Computed values

Σ37 (743)[-111] symmetric tilt grain boundary in CsCl-type RuAl
functional: r²SCAN
remark: not checked against measurements; may depend on the cell's size
work of separation (W_sep): 4.13 J/m^2

an adlayer of atomic C on Si-terminated TaSi2(10-12), 1.53 nm² cell
functional: rev-vdW-DF2
remark: not checked against measurements; the surface itself rearranges
adlayer formation energy per adsorbate at 0.7/nm², with gaseous CH4 and H2 as reference states: 1.87 eV
adlayer formation energy per adsorbate at 2.0/nm², with gaseous CH4 and H2 as reference states: 1.83 eV
adlayer formation energy per adsorbate at 3.9/nm², with gaseous CH4 and H2 as reference states: 1.86 eV
adlayer formation energy per adsorbate at 5.9/nm², with gaseous CH4 and H2 as reference states: 1.93 eV
adlayer formation energy per adsorbate at 10.5/nm², with gaseous CH4 and H2 as reference states: 2.10 eV

amorphous In2O3 with an amorphous HfO2 overlayer, Hf atom (bonded to 6 O at 2.00 to 2.24 Å; 5.7 Å into the amorphous HfO2 from the interface) in a stack
functional: HSE
remark: one small model of the interface
net charge on Hf from ground-state IAO population analysis: 1.55 e

reaction Ni(iPr-amd)2* → Ni(CH3CH(CH2)NC(CH3)NCH(CH3)CH3)(iPr-amd)* + H* on Al/Ni-terminated NiAl(110) precovered with 7.3 CH3 per nm², 1.64 nm² cell, iPr-amd: N,N'-diisopropylacetamidinate
functional: r2SCAN+rVV10//rev-vdW-DF2
remark: the same calculation in rev-vdW-DF2 missed its lab check on clean surfaces' barriers; the clean surface was searched harder than the layer; it binds differently on the clean surface
change in apparent activation energy relative to the clean surface, both measured from the gas phase: 2.04 eV

hydroxylated monoclinic HfO2(-111), with 2.3 terminal OH and 2.3 bridging OH per nm², O atom (in C12H27HfO3; bonded to C and Hf, and to Hf of the surface; one of 2 alike) of the adsorbed product of the step O-H* + Hf(OtBu)4 → O-Hf(OtBu)3* + tBuOH, coverage 0.76 per nm²
functional: r2SCAN ΔSCF on r2SCAN+rVV10 geometries
remark: its lab check passed, but had no case like this; the product may have lower forms
E_B(O 1s) (adsorbate-free surface E_vac = 0, calibrated to one experimental line): 536.52 eV
E_B(O 1s) − E_B(substrate O 1s): 1.32 eV
O 1s CLS in the initial-state approximation, relative to the substrate peak: 0.82 eV
O 1s XPS shift due to final-state effects, measured from the substrate's own peak: 0.50 eV

TaC (Fm-3m), Li migration by the vacancy mechanism, on Ta's site, paired with a vacancy of Ta, rich limits set by the pure elements or spontaneous vacancies, ignoring other compounds
functional: optB86b-vdW on r2SCAN geometries
remark: the same calculation in r2SCAN missed its lab check; the lowest pair isn't fully relaxed; may not be converged with the cell's size; diffusion in real samples may be far faster
Ta-rich activation energy for diffusion via equilibrium vacancies: 8.01 eV
C-rich activation energy for diffusion via equilibrium vacancies: 7.41 eV

a-GaZnO (Ga:Zn = 1:1), Ga atom (bonded to 5 O at 1.88 to 2.02 Å), defect-free, quenched sample 2
functional: r2SCAN with semicore states
remark: such values missed their lab check; a learned potential made the glass; the sign means little, as η is near 1
⁷¹Ga quadrupole coupling constant (C_Q): 14.1 MHz

YPtGe (Pnma, No. 62), r2SCAN structure, axes b < a < c
functional: GGA-PBEsol
ballistic conductance per unit area across the (111) plane: 0.480 ×10¹⁵ S/m²

baddeleyite (zirconium dioxide), F–Ge complex (FO–GeZr), charge -1, on the O site with 3 Zr at 2.05 to 2.16 Å, atom: F with 2 Zr at 2.08 to 2.21 Å, 1 Ge at 2.38 Å and 1 O at 2.47 Å, part of the defect
functional: PBEsol ΔSCF on r2SCAN geometries
remark: such values missed their lab check, which had only other elements
F 1s core-level shift with respect to F_O in the +1 charge state: -1.11 eV

rhodium metal (Fm-3m, No. 225), free-standing (111) nanofilm (thickness 1.1 nm), 5 atomic layers, with 8 F atoms/nm² adsorbed in an ordered layer on the top face
functional: r²SCAN
DOS(E_F) normalised by the number of atoms in the conductor: 1.36 states/(eV atom)

hcp Ru asymmetric 64° GB (8 -9 1 12)/(3 2 -5 -18) with interstitial C, site ranked 9 of 106 from the most stable by a learned potential, 0.8 solute atoms per nm²
functional: GGA-PBEsol
remark: not checked against measurements
solute energy relative to that at its most favourable site in bulk Ru (negative values indicate a segregation tendency): -1.39 eV

iridium (Fm-3m, No. 225)
functional: PBEsol on rescaled r2SCAN geometries
remark: not checked against measurements
ballistic conductance per cross-sectional area of the bulk crystal for [111] transport at room temperature: 1.93 ×10¹⁵ S/m²

amorphous InGaZnO4 generated with a cooling rate of 270 K/ps, O atom (bonded to 1 In, 1 Ga and 2 Zn; 2.76 Å from the defect) at an O vacancy (charge +2; the missing O was bonded to 1 In and 2 Ga; nearest metals Ga at 2.1 Å, In at 2.2 Å, Ga at 2.4 Å, Zn at 3.0 Å and Ga at 3.0 Å)
functional: LAK on r2SCAN geometries
remark: such values missed their lab check; a learned potential made the glass; includes a lasting rearrangement of the glass
¹⁷O quadrupolar coupling constant C_Q: -3.49 MHz

TiHCl3 on the γ-TiAl(110) surface terminated by Al
functional: optB88-vdW//rev-vdW-DF2
remark: the same calculation in rev-vdW-DF2 missed its lab check
formation energy relative to Ti(s), HCl(g) and H2(g): -6.24 eV

α-cristobalite SiO2(101) with 4.9 single silanols per nm², N atom (in a molecule with no bond to the surface; bonded to 2 H and C; accepting an H bond from O, donating an H bond to O) of intact adsorbed BuNH2, coverage 0.61 per nm²
functional: r2SCAN+rVV10
nitrogen–hydrogen bond length: 1.02 Å
nitrogen–carbon bond length: 1.48 Å
r(H···A) as hydrogen-bond acceptor from O–H: 1.50 Å
length of the hydrogen bond donated to oxygen, measured between H and the acceptor: 2.24 Å
height h above the top non-H atom of the adsorbate-free slab: 1.4 Å

added nitrogen atom in amorphous WSi2, in one cell, at the highest saddle of the easiest endless path, with nearby atoms Si 1.79, Si 1.83, W 2.13, W 2.16 Å away
functional: r²SCAN
remark: a learned potential made the glass; no mode is imaginary here, as the unstable one also moves the host
lowest of the three normal-mode frequencies of nitrogen in a rigid host: 81 1/cm
N vibrational frequency (host atoms fixed, middle of three modes): 594 1/cm
N vib. freq. (highest of 3, fixed host): 694 1/cm